Calculated properties

* YCo2B2 (P-1), no spin: GGA-PBE density 6.44 g/cm³, cohesive energy 5.88 eV/atom, states at Fermi level 0.52 per eV per atom
* AlBO3 (aluminum orthoborate) (Pna21, #33): r²SCAN density 3.70 g/cm³, cohesive energy 6.57 eV/atom
* YOCl (R-3m): rev-vdW-DF2 density 4.04 g/cm³, energy above competing phases -106 meV/atom
* lithium bismuth telluride (LiBiTe2) (I41/amd, #141): rev-vdW-DF2 density 6.57 g/cm³, energy above competing phases 42 meV/atom
* potassium sodium chloride (KNa2Cl7) (I4/mmm, #139): r2SCAN+rVV10 density 1.83 g/cm³, energy above competing phases 91 meV/atom, cohesive energy 2.56 eV/atom
* Bi4O5Se (Cmme, #67): r2SCAN+rVV10 density 9.17 g/cm³, cohesive energy 3.89 eV/atom
* Li3PtH6 (P-3m1): r²SCAN density 3.71 g/cm³, energy above competing phases 94 meV/atom, cohesive energy 2.80 eV/atom, states at Fermi level 0.11 per eV per atom
* Heusler Ni2HfSn: GGA-PBE density 11.08 g/cm³, energy above competing phases 51 meV/atom, cohesive energy 5.25 eV/atom, states at Fermi level 0.52 per eV per atom [observed: density = 11.35 g/cm³ (AlCu2Mn type, powder, X-ray density)]
* TlAgMn2Te4 (I-4): r2SCAN+rVV10 density 5.96 g/cm³, cohesive energy 3.13 eV/atom
* Rb2BeCl4 (P21/m): GGA-PBE density 2.43 g/cm³, energy above competing phases -71 meV/atom, cohesive energy 3.41 eV/atom
* mercury hafnium fluoride (Hg2HfF6) (C2/c, #15): r2SCAN+rVV10 density 8.22 g/cm³, energy above competing phases 35 meV/atom, cohesive energy 4.36 eV/atom
* Eu2PI (R-3m, #166): GGA-PBE density 6.06 g/cm³, energy above competing phases -52 meV/atom, cohesive energy 3.62 eV/atom, states at Fermi level 0.62 per eV per atom